First-principles data

When aluminum at the hafnium position complexed with niobium at the hafnium position in monoclinic HfO2 in P21/c (in its lowest form at each charge) is calculated with r2SCAN (remark: the pair may not be bound; the supercell may bias an open shell's anisotropy; not checked against measurements), the lowest principal elastic dipole moment at charge -2 and EF = Ev (positive sign: defect expands the lattice) is -14.4 eV, the elastic dipole tensor, middle principal component, q = -2, EF at VBM, positive if the defect expands the lattice is -0.6 eV and the largest elastic dipole eigenvalue at charge -2, Fermi energy at the valence-band maximum (positive if the lattice expands) is 3.9 eV.